DFT results

[DFT-r2SCAN] Ru2NiCu5 in P3m1, (11-20) surface, 6.4 Å film: density of states within about 0.2 eV of the Fermi level = 0.843 states/eV per atom
[r2SCAN+SOC] Co2ZrSi2 (cobalt zirconium silicide) in No. 139, Ag_Zr, 1 out of 5: substitution energy = 3.97 eV
[PET-OMat-S (machine-learned potential)] Nb-W compound Nb5W3 in No. 123, (110) face, 11.4 Å thick film: surface energy = 2.46 J/m2
[DFT-PBEsol] Ba3Ti2PbO9 (barium titanium lead oxide) in No. 38, neutral Pb_i, supercell size: 30 atoms, reference: pure elements (remark: doubtful: the cell, or its vacuum, may be too small for this result): formation energy = 7.96 eV
[DFT (LDA)] Ir2P3N in No. 4: electron effective mass = 1.34 m_e
[DFT-HSE06] LaIrSb (lanthanum iridium antimonide) in No. 157, neutral V_Sb, supercell size: 27 atoms, reference: pure elements (remark: doubtful: it includes the strain energy of another functional's geometry): formation energy = 1.53 eV
[SevenNet-l3i5 (machine-learned potential)] HfTi3O8 in Cm, neutral Ti vacancy (site 2 of 3), 36-atom cell, from the pure elements: formation energy = 14.54 eV
[DFT-r2SCAN] CuSr2Si2O7 in No. 113, Bi_Cu, 1 out of 4: lattice constant a = 8.190 Å, lattice constant c = 5.113 Å, mean distance from the doped site to its 4 nearest neighbours = 2.227 Å, change in volume per atom = 2.921 %
[DFT-HSE06] chalcopyrite-type ZnGeP2: elastic constant C44 = 69.05 GPa, Poisson's ratio (Hill average) = 0.234, longitudinal speed of sound in a polycrystal = 6.122 km/s, transverse speed of sound in a polycrystal = 3.607 km/s, elastic Debye temperature = 437.5 K [measured: Debye temperature 428 K (low-temperature limit, T to 0 K)]
[r2SCAN+D4] AlNaP2S6 in No. 43, As_S (site 2 of 3), 1 out of 24: net spin moment of the cell = 1 μB, largest spin moment on one atom = 0.360 μB
[WC] double perovskite La2MgGeO6, Bi_Ge, 1 out of 7: net spin moment of the cell = 1 μB, largest spin moment on one atom = 0.204 μB
[r2SCAN+rVV10] Pt3Ni in Pmmm (remark: doubtful: it includes the strain energy of another functional's geometry): formation energy = -0.05 eV/atom
[DFT-HSE06] Au-Ag-Al compound Au2AgAl in No. 123, (110) face, 4.4 Å thick film: theoretical band gap = 0.00 eV
[DFT-r2SCAN] Ir-Rh-Pt compound Ir2RhPt in No. 123, neutral Pt_Rh, supercell size: 32 atoms: density of states within about 0.4 eV of the Fermi level = 1.255 states/eV per atom
[DFT-HSE06] Nb-Mo compound Nb2Mo3 in No. 166, (11-20) face, 9.0 Å thick film: theoretical band gap = 0.00 eV
[MACE-MPA-0 (machine-learned potential)] ScInN2 (scandium indium nitride) in No. 51: formation energy = -0.81 eV/atom
[TM] Nb3AlC in Cmcm: density of states within about 0.4 eV of the Fermi level = 0.466 states/eV per atom
[DFT-r2SCAN] Sc4ZrN4 (scandium zirconium nitride) in No. 87: density of states within about 0.4 eV of the Fermi level = 0.335 states/eV per atom
[DFT-HSE06] Pt-In compound Pt2In3 in No. 164, Au_In (11-fold site), 1 out of 18: density of states within about 0.4 eV of the Fermi level = 0.209 states/eV per atom
[DFT-HSE06] Mn2HfSnO6 in R3, In substituting for Mn (6-fold site), 1 in 8 (remark: doubtful: the moment doesn't fit the electron count, so bands are partly filled on this k-mesh): theoretical widest gap near the Fermi level = 2.725 eV, theoretical gap between filled and empty levels = 0.000 eV, net spin moment of the cell = 4.25 μB, largest spin moment on one atom = 4.561 μB
[PET-OMat-S (machine-learned potential)] Ti-Rh-Co-Sn compound TiRhCoSn in No. 216, (110) face, 8.7 Å thick film (remark: not the ground state): surface energy = 1.32 J/m2
[DFT-HSE06] CuGa4Al in I4/mcm: density of states within about 0.4 eV of the Fermi level = 0.267 states/eV per atom
[vdW-DF3-opt2] Ga5Ge (gallium germanide) in No. 65 (remark: doubtful: it includes the strain energy of another functional's geometry): formation energy = 0.09 eV/atom
[v2-sregTM] Sr2TiTaO6 (strontium titanium tantalum oxide) in No. 225, Rb_Sr, 1 out of 8: density of states within about 0.4 eV of the Fermi level = 0.188 states/eV per atom